Computed values

Within harmonic transition-state theory on rev-vdW-DF2, the reaction P2* → 2 P* on Si-terminated NbSi₂(101̄2) (remark: this method missed its lab check on barriers; the surface itself rearranges) is found to have a log10(k_f/s⁻¹) at 200 °C of 5.1, a log10(k_f/s⁻¹) at 300 °C of 6.4 and a log10(k_f/s⁻¹) at 400 °C of 7.4. the CH₃CH(CH₂)NC* + O* → CH₃C(CH₂)NC* + OH* step on the (111) surface of Ni was studied in harmonic transition-state theory on rev-vdW-DF2 (remark: this method missed its lab check on barriers), where its log10 of the forward reaction rate per site in s⁻¹ at unit coverages and 200 °C equals 4.2, its log10 of the forward reaction rate per site in s⁻¹ at unit coverages and 300 °C equals 5.7, its log10 of the forward reaction rate per site in s⁻¹ at unit coverages and 400 °C equals 6.7 and its log10 of the reverse rate coefficient in s⁻¹ per surface site at 300 °C, for unit coverages of the reacting species equals 4.7. Within harmonic transition-state theory on r²SCAN+rVV10//rev-vdW-DF2, the dissociation step *CH₃CH₂C(O)CCHCCHCH → *CH₃CH₂C(O)CCHC + *C₂H₂ on the (110) facet of Mo (remark: the same calculation in rev-vdW-DF2 missed its lab check on barriers; the barrier may be too low, as DFT didn't follow the whole path) is found to have a log10(k_f/s⁻¹) at 200 °C of 7.0, a log10(k_f/s⁻¹) at 300 °C of 8.1, a log10(k_f/s⁻¹) at 400 °C of 8.9 and a log10 of the reverse rate coefficient in s⁻¹ per surface site at 300 °C, for unit coverages of the reacting species of 1.8. the reaction between surface-bound MoO(OH) and one hydrogen adatom that leaves MoO and H₂O adsorbed on the Si-terminated (101̄1) face of hexagonal MoSi₂ was studied in harmonic transition-state theory on r²SCAN+rVV10//rev-vdW-DF2 (remark: the same calculation in rev-vdW-DF2 missed its lab check on barriers; the barrier may be far too high, as the path may not begin at the reactant's lowest pose; only an estimate, as no saddle converged), where its log10 of the forward reaction rate per site in s⁻¹ at unit coverages and 200 °C equals -10.9, its log10 of the forward reaction rate per site in s⁻¹ at unit coverages and 300 °C equals -6.2, its log10 of the forward reaction rate per site in s⁻¹ at unit coverages and 400 °C equals -2.8 and its log10 of the reverse rate coefficient in s⁻¹ per surface site at 300 °C, for unit coverages of the reacting species equals 7.7. the reaction IrF6* + AlH3* → IrF5* + AlH3F* on Ir(111) was studied in harmonic transition-state theory on r²SCAN+rVV10//rev-vdW-DF2 (remark: the same calculation in rev-vdW-DF2 missed its lab check on barriers; a bond is so stretched that an adsorbate may be little more than its pieces; the barrier may be far too high, as the path may not begin at the reactant's lowest pose), where its log10 of the forward reaction rate per site in s⁻¹ at unit coverages and 200 °C equals 8.7, its log10 of the forward reaction rate per site in s⁻¹ at unit coverages and 300 °C equals 9.3, its log10 of the forward reaction rate per site in s⁻¹ at unit coverages and 400 °C equals 9.8 and its log10 of the reverse rate coefficient in s⁻¹ per surface site at 300 °C, for unit coverages of the reacting species equals -20.5. adsorbed RuF₅ + adsorbed Al → adsorbed RuF₄ + adsorbed AlF on Al-terminated RuAl(100) was studied in harmonic transition-state theory on rev-vdW-DF2 (remark: this method missed its lab check on barriers; the saddle is only one stage's, and another may be higher; DFT didn't follow the whole path), where its log10 of the forward reaction rate per site in s⁻¹ at unit coverages and 200 °C equals 9.3, its log10 of the forward reaction rate per site in s⁻¹ at unit coverages and 300 °C equals 9.9, its log10 of the forward reaction rate per site in s⁻¹ at unit coverages and 400 °C equals 10.3 and its log10 of the reverse rate coefficient in s⁻¹ per surface site at 300 °C, for unit coverages of the reacting species equals -7.0. the reaction SiC* → C* + Si* on Si-terminated tetragonal WSi2(112) was studied in harmonic transition-state theory on optB88-vdW//rev-vdW-DF2 (remark: the same calculation in rev-vdW-DF2 missed its lab check on barriers; the surface itself rearranges), where its log10(k_f/s⁻¹) at 200 °C equals 1.2, its log10(k_f/s⁻¹) at 300 °C equals 3.3, its log10(k_f/s⁻¹) at 400 °C equals 4.7 and its log10 of the reverse rate coefficient in s⁻¹ per surface site at 300 °C, for unit coverages of the reacting species equals 9.8. the reaction CH3C(CH2)CH2* → tmm* + H* on N-terminated ε-TaN(10-11) (tmm: trimethylenemethane) was studied in harmonic transition-state theory on RPBE//rev-vdW-DF2, where its log10(k_f/s⁻¹) at 200 °C equals 6.8, its log10(k_f/s⁻¹) at 300 °C equals 7.9, its log10(k_f/s⁻¹) at 400 °C equals 8.7 and its log10 of the reverse rate coefficient in s⁻¹ per surface site at 300 °C, for unit coverages of the reacting species equals 0.9. the reaction Al(C2H5)3Cl* + Ti(N(CH3)2)2Cl* → Ti(N(CH3)2)2(C2H5)Cl* + Al(C2H5)2Cl* on Al-terminated Al3Ti(110) was studied in harmonic transition-state theory on rev-vdW-DF2 (remark: this method missed its lab check on barriers; only an estimate, as no saddle converged), where its log10 of the forward reaction rate per site in s⁻¹ at unit coverages and 200 °C equals -1.1, its log10 of the forward reaction rate per site in s⁻¹ at unit coverages and 300 °C equals 1.0, its log10 of the forward reaction rate per site in s⁻¹ at unit coverages and 400 °C equals 2.4 and its log10 of the reverse rate coefficient in s⁻¹ per surface site at 300 °C, for unit coverages of the reacting species equals 2.4. Within harmonic transition-state theory on RPBE//rev-vdW-DF2, the cleavage of adsorbed CHCHCHC into adsorbed CCHCHC and one H adatom on the Si-terminated (021) face of TiSi₂ in the C49 structure (lattice constants ordered a < c < b) is found to have a log10(k_f/s⁻¹) at 200 °C of 6.4, a log10(k_f/s⁻¹) at 300 °C of 7.6, a log10(k_f/s⁻¹) at 400 °C of 8.4 and a log10 of the reverse rate coefficient in s⁻¹ per surface site at 300 °C, for unit coverages of the reacting species of 5.6. Within harmonic transition-state theory on rev-vdW-DF2, the reaction Mo(C6H6)2* → Mo(cyclo[CCHCHCHCHCH])(C6H6)* + H* on Mo/N-terminated β-Mo2N(001) (remark: this method missed its lab check on barriers) is found to have a log10(k_f/s⁻¹) at 200 °C of 11.1, a log10(k_f/s⁻¹) at 300 °C of 11.5, a log10(k_f/s⁻¹) at 400 °C of 11.8, a log10 of the reverse rate coefficient in s⁻¹ per surface site at 300 °C, for unit coverages of the reacting species of -15.4 and a log10 of the reaction probability per incident gas molecule at 300 °C of 0.0. the CH₂CHO* + O* → CHCHO* + OH* step on the (110) surface of W was studied in harmonic transition-state theory on RPBE//rev-vdW-DF2, where its log10 of the forward reaction rate per site in s⁻¹ at unit coverages and 200 °C equals -1.2, its log10 of the forward reaction rate per site in s⁻¹ at unit coverages and 300 °C equals 1.2, its log10 of the forward reaction rate per site in s⁻¹ at unit coverages and 400 °C equals 3.0 and its log10 of the reverse rate coefficient in s⁻¹ per surface site at 300 °C, for unit coverages of the reacting species equals 7.7. surface decomposition of AlFI* to AlF* + I* on the Al termination of Al₃Ta(110) was studied in harmonic transition-state theory on optB88-vdW//rev-vdW-DF2 (remark: the same calculation in rev-vdW-DF2 missed its lab check on barriers; the saddle has no imaginary mode on a rigid slab), where its log10(k_f/s⁻¹) at 200 °C equals 6.7, its log10(k_f/s⁻¹) at 300 °C equals 7.9, its log10(k_f/s⁻¹) at 400 °C equals 8.7 and its log10 of the reverse rate coefficient in s⁻¹ per surface site at 300 °C, for unit coverages of the reacting species equals 10.8. RhCl₃* → RhCl₂* + Cl* on Al/Rh-terminated RhAl(110) was studied in harmonic transition-state theory on rev-vdW-DF2 (remark: this method missed its lab check on barriers; it probably has a faster way to split), where its log10(k_f/s⁻¹) at 200 °C equals 11.8, its log10(k_f/s⁻¹) at 300 °C equals 11.9, its log10(k_f/s⁻¹) at 400 °C equals 12.0, its log10 of the reverse rate coefficient in s⁻¹ per surface site at 300 °C, for unit coverages of the reacting species equals 4.2 and its log10 of the reaction probability per incident gas molecule at 300 °C equals 0.0. the dissociation of CH₃NCH₂* into CH₃NCH* and H* on the Si-terminated TiSi(210) surface (lattice parameters b < c < a) was studied in harmonic transition-state theory on rev-vdW-DF2 (remark: this method missed its lab check on barriers), where its log10(k_f/s⁻¹) at 200 °C equals 6.5, its log10(k_f/s⁻¹) at 300 °C equals 7.7, its log10(k_f/s⁻¹) at 400 °C equals 8.5, its log10 of the reverse rate coefficient in s⁻¹ per surface site at 300 °C, for unit coverages of the reacting species equals 8.8 and its log10 of the reaction probability per incident gas molecule at 300 °C equals 0.0. the surface reaction RhCl₂_ads → RhCl_ads + Cl_ads on Rh(211) with 3.7 × 10¹⁴ cm⁻² of preadsorbed Cl (A = 1.07 nm²) was studied in harmonic transition-state theory on rev-vdW-DF2 (remark: this method missed its lab check on clean surfaces' barriers), where its log10(k_f/s⁻¹) at 200 °C equals 9.2, its log10(k_f/s⁻¹) at 300 °C equals 9.8, its log10(k_f/s⁻¹) at 400 °C equals 10.2 and its log10 of the reverse rate coefficient in s⁻¹ per surface site at 300 °C, for unit coverages of the reacting species equals 10.2. the CHC(C)O* + O* → CC(C)O* + OH* step on the (101̄5) surface of Ru was studied in harmonic transition-state theory on r²SCAN+rVV10//rev-vdW-DF2 (remark: the same calculation in rev-vdW-DF2 missed its lab check on barriers), where its log10 of the forward reaction rate per site in s⁻¹ at unit coverages and 200 °C equals -3.9, its log10 of the forward reaction rate per site in s⁻¹ at unit coverages and 300 °C equals -0.9, its log10 of the forward reaction rate per site in s⁻¹ at unit coverages and 400 °C equals 1.3 and its log10 of the reverse rate coefficient in s⁻¹ per surface site at 300 °C, for unit coverages of the reacting species equals 2.2. the reaction Hf(N(CH3)2)2(NH)* → Hf(HN(CH3)2)(N(CH3)2)N* on Hf/N-terminated HfN(100) was studied in harmonic transition-state theory on RPBE//rev-vdW-DF2 (remark: the program warned about an electronic state), where its log10(k_f/s⁻¹) at 200 °C equals 0.3, its log10(k_f/s⁻¹) at 300 °C equals 2.7, its log10(k_f/s⁻¹) at 400 °C equals 4.3 and its log₁₀ of the backward rate constant k_b (s⁻¹) at 300 °C equals 8.0. the decomposition of adsorbed SiHOC(CH₃)(CHC(CH₃)(O)) to adsorbed acetylacetonate and adsorbed SiH on the silicon-terminated (111) surface of CoSi₂ (acac: acetylacetonate) was studied in harmonic transition-state theory on RPBE//rev-vdW-DF2 (remark: the barrier may be too low, as DFT didn't follow the whole path), where its log10(k_f/s⁻¹) at 200 °C equals 1.8, its log10(k_f/s⁻¹) at 300 °C equals 3.8, its log10(k_f/s⁻¹) at 400 °C equals 5.2 and its log10 of the reverse rate coefficient in s⁻¹ per surface site at 300 °C, for unit coverages of the reacting species equals -0.1. Within harmonic transition-state theory on RPBE//rev-vdW-DF2, the reaction Ti(N(CH3)2)2(NH3)* → Ti(N(CH3)2)2* + NH3* on N/Ti-terminated TiN(100) is found to have a log10(k_f/s⁻¹) at 200 °C of 6.4, a log10(k_f/s⁻¹) at 300 °C of 7.5, a log10(k_f/s⁻¹) at 400 °C of 8.3 and a log10 of the reverse rate coefficient in s⁻¹ per surface site at 300 °C, for unit coverages of the reacting species of 6.7. Within harmonic transition-state theory on optB88-vdW//rev-vdW-DF2, the reaction Cu(acac)* → Cu* + acac* on Al-terminated θ-CuAl2(001) (acac: acetylacetonate) (remark: the same calculation in rev-vdW-DF2 missed its lab check on barriers; the surface itself rearranges; the saddle has no imaginary mode on a rigid slab) is found to have a log10(k_f/s⁻¹) at 200 °C of 9.5, a log10(k_f/s⁻¹) at 300 °C of 10.1, a log10(k_f/s⁻¹) at 400 °C of 10.5 and a log10 of the reverse rate coefficient in s⁻¹ per surface site at 300 °C, for unit coverages of the reacting species of 8.2. Within harmonic transition-state theory on optB88-vdW//rev-vdW-DF2, the reaction CH2CCHC* → CHCCHC* + H* on Ni/Si-terminated NiSi(010) (axes b < a < c) (remark: the same calculation in rev-vdW-DF2 missed its lab check on barriers; the surface itself rearranges) is found to have a log10(k_f/s⁻¹) at 200 °C of 1.5, a log10(k_f/s⁻¹) at 300 °C of 3.6, a log10(k_f/s⁻¹) at 400 °C of 5.0 and a log10 of the reverse rate coefficient in s⁻¹ per surface site at 300 °C, for unit coverages of the reacting species of 8.7. the SiH₂I₂_ads → SiHI₂_ads + H_ads step on the Ru/Si-terminated surface of CsCl-type RuSi(110) was studied in harmonic transition-state theory on rev-vdW-DF2 (remark: this method missed its lab check on barriers; the barrier may be too low, as DFT didn't follow the whole path; it probably has a faster way to split; the saddle is mainly another motion than the bond's breaking), where its log10(k_f/s⁻¹) at 200 °C equals 10.0, its log10(k_f/s⁻¹) at 300 °C equals 10.4, its log10(k_f/s⁻¹) at 400 °C equals 10.7, its log10 of the reverse rate coefficient in s⁻¹ per surface site at 300 °C, for unit coverages of the reacting species equals 6.0 and its log10 of the reaction probability per incident gas molecule at 300 °C equals 0.0. the reaction Mo(C6H6)2* → Mo(cyclo[CCHCHCHCHCH])(C6H6)* + H* on Si-terminated Mo3Si(110) was studied in harmonic transition-state theory on RPBE//rev-vdW-DF2 (remark: the barrier may be too low, as DFT didn't follow the whole path), where its log10(k_f/s⁻¹) at 200 °C equals 2.5, its log10(k_f/s⁻¹) at 300 °C equals 4.2, its log10(k_f/s⁻¹) at 400 °C equals 5.4, its log10 of the reverse rate coefficient in s⁻¹ per surface site at 300 °C, for unit coverages of the reacting species equals -1.2 and its log10 of the reaction probability per incident gas molecule at 300 °C equals -12.4. Within harmonic transition-state theory on optB88-vdW//rev-vdW-DF2, the reaction SiIN(C(CH3)(NCH3))(CH3)* → SiN(C(CH3)(NCH3))(CH3)* + I* on Si-terminated IrSi(011) (axes b < a < c) (remark: the same calculation in rev-vdW-DF2 missed its lab check on barriers) is found to have a log10(k_f/s⁻¹) at 200 °C of 8.8, a log10(k_f/s⁻¹) at 300 °C of 9.6, a log10(k_f/s⁻¹) at 400 °C of 10.1 and a log10 of the reverse rate coefficient in s⁻¹ per surface site at 300 °C, for unit coverages of the reacting species of 8.7. Within harmonic transition-state theory on rev-vdW-DF2, the reaction Ir(Me-amd)(CO)2* → Ir(CO)2* + Me-amd* on Al/Ir-terminated IrAl(110) (Me-amd: N,N'-dimethylacetamidinate) (remark: this method missed its lab check on barriers) is found to have a log10(k_f/s⁻¹) at 200 °C of 10.6, a log10(k_f/s⁻¹) at 300 °C of 10.9, a log10(k_f/s⁻¹) at 400 °C of 11.2, a log10 of the reverse rate coefficient in s⁻¹ per surface site at 300 °C, for unit coverages of the reacting species of 6.5 and a log10 of the reaction probability per incident gas molecule at 300 °C of 0.0. CH₃NH₂* → CH₂NH₂* + H* on Al/Ni-terminated NiAl(110) was studied in harmonic transition-state theory on rev-vdW-DF2 (remark: this method missed its lab check on barriers), where its log10(k_f/s⁻¹) at 200 °C equals -1.2, its log10(k_f/s⁻¹) at 300 °C equals 1.1, its log10(k_f/s⁻¹) at 400 °C equals 2.8, its log10 of the reverse rate coefficient in s⁻¹ per surface site at 300 °C, for unit coverages of the reacting species equals 6.0 and its log10 of the reaction probability per incident gas molecule at 300 °C equals -6.6. Within harmonic transition-state theory on RPBE//rev-vdW-DF2, the reaction Al(C2H5)* → Al* + C2H5* on Al/Sc-terminated Al3Sc(111) is found to have a log10(k_f/s⁻¹) at 200 °C of -1.1, a log10(k_f/s⁻¹) at 300 °C of 1.4, a log10(k_f/s⁻¹) at 400 °C of 3.2 and a log10 of the reverse rate coefficient in s⁻¹ per surface site at 300 °C, for unit coverages of the reacting species of 7.3. the reaction CoO(iPr-amd)* → Co(iPr-amd)* + O* on Co(0001) (iPr-amd: N,N'-diisopropylacetamidinate) was studied in harmonic transition-state theory on RPBE//rev-vdW-DF2 (remark: the saddle has no imaginary mode on a rigid slab; the barrier may be far too high, as the path may not begin at the reactant's lowest pose), where its log10(k_f/s⁻¹) at 200 °C equals 1.1, its log10(k_f/s⁻¹) at 300 °C equals 3.1, its log10(k_f/s⁻¹) at 400 °C equals 4.5 and its log10 of the reverse rate coefficient in s⁻¹ per surface site at 300 °C, for unit coverages of the reacting species equals 4.2. Within harmonic transition-state theory on RPBE//rev-vdW-DF2, C₂H₂* → 2 CH* on Co/Si-terminated CoSi(100) is found to have a log10(k_f/s⁻¹) at 200 °C of -1.9, a log10(k_f/s⁻¹) at 300 °C of 0.8, a log10(k_f/s⁻¹) at 400 °C of 2.6, a log10 of the reverse rate coefficient in s⁻¹ per surface site at 300 °C, for unit coverages of the reacting species of 2.4 and a log10 of the reaction probability per incident gas molecule at 300 °C of -5.3. Within harmonic transition-state theory on r²SCAN+rVV10//rev-vdW-DF2, *CH₃C(CH)CH₃ → *CH₃C(CH)CH₂ + *H over Cu(111) (remark: the same calculation in rev-vdW-DF2 missed its lab check on barriers) is found to have a log10(k_f/s⁻¹) at 200 °C of 3.1, a log10(k_f/s⁻¹) at 300 °C of 4.8, a log10(k_f/s⁻¹) at 400 °C of 5.9 and a log10 of the reverse rate coefficient in s⁻¹ per surface site at 300 °C, for unit coverages of the reacting species of 5.7.